PET-OMat-S (machine-learned potential) predicts that Al$_3$PAs$_2$ (Cmc2$_1$) has a volume of 22.6 Å^3/atom.
rev-vdW-DF2 predicts that Mg$_3$GeO$_4$ (Cm) has a CBM effective mass of 0.64 m_e.
SevenNet-l3i5 (machine-learned potential) predicts that Li2NbTaO6 (R-3) (R-3 order with 100% unlike pairs) has a formation energy of -2.57 eV/atom.
DFT-PBE predicts that fluorite-type PtGa2 (Fm-3m) (on the lattice of PtAl2) has a c$_{44}$ of 19.23 GPa.
DFT-PBEsol gives NbRuN$_2$ (P-6) (at 3 GPa) a volume of 10.7 Å^3/atom.
GFN1-xTB (tight binding) predicts that 2H graphite (C) ((0001) in-plane biaxial strain of -1%) has an energy difference ΔE with respect to the unstrained lattice of 8.269 meV per atom and a direction-averaged in-plane stress σ$_{ip}$ (positive for tension) of -15.83 GPa.
DFT-PBEsol gives Si5Ge3 (P-43m) (-1.5% uniaxial strain along [110]) a lowest optical phonon frequency at Γ (imaginary shown as negative) of 90.53 cm^-1.
HSE03 gives a nanosheet of ZrSnSSe$_3$ (uniaxially strained by +3.6% along a shortest lattice vector) (remark: doubtful: so small a gap may close between the k-points) a calculated band gap E$_g$ of 0.10 eV.